Calculated properties

When the (10-10) surface of RbK2Pt8 [#194] is calculated with r2SCAN, the surface energy is 1.03 J/m2.
We ran r2SCAN on the (100) surface of ZnUO4 [#65] and found that its surface energy is 0.51 J/m2.
When the (10-14) surface of Cs2KYH6 [#166] is calculated with r2SCAN, the surface energy is 0.24 J/m2.
When the (101) surface of Cu2AuPS4 [#121] is calculated with r2SCAN+rVV10 (remark: perhaps lowered by a distortion), the surface energy is 0.52 J/m2.
We ran r2SCAN on the (103) surface of Ni2Pd3Pt5 [#123] and found that its surface energy is 1.85 J/m2.
When the (101) surface of VCrP [#62] is calculated with r2SCAN+rVV10, the surface energy is 2.22 J/m2.
We ran r2SCAN on the (100) surface of Y8AlSi2O16(AsO4) [#1] and found that its surface energy is 1.23 J/m2.
We ran r2SCAN+rVV10 on the (001) surface of Bi23MoSbAs7Te24 [#8] and found that its surface energy is 0.29 J/m2.
When the (111) surface of Cd3Al2Sn3As8 [#111] is calculated with r2SCAN+rVV10 (remark: may be polar), the surface energy is 0.78 J/m2.
When the (0001) surface of Cr2Ta2S7 [#143] is calculated with r2SCAN, the surface energy is 0.49 J/m2.
When the (101) surface of AgCuZnSiS4 [#82] is calculated with r2SCAN (remark: may be polar), the surface energy is 0.52 J/m2.
We ran r2SCAN on the (10-11) surface of Ra9Pd6O2 [R-3] and found that its surface energy is 0.41 J/m2.